Computed values

[PBEsol] Pb2ZrSnO6 in I4mm: energy relative to the Pmm2 ordering = -14.45 meV per atom